## Y$_{2}$NBr$_{3}$ in No. 12
r2SCAN results
mean Br–neighbor distance (3 nearest neighbors): 2.943 Å